Computed values

With r2SCAN, we obtain for the Si–Si complex (Si_B–Si_B) in cubic BAs an association energy for Si_B^+1 + Si_B^+1 -> (Si_B–Si_B)^+2 (positive means attraction) of -0.46 eV.